Ga₄P₃SCl in Pca2₁
functional: hybrid DFT (HSE06)
calculated least direct gap: 2.76 eV

NbKOCl₄ in C2
functional: hybrid DFT (HSE06)
calculated least direct gap: 3.69 eV

TaTl₃O₄ in P6₃/m
functional: DFT (r2SCAN)
calculated least direct gap: 2.31 eV

BeYbF₄ in I4₁/a
functional: hybrid DFT (HSE06)
calculated least direct gap: 3.38 eV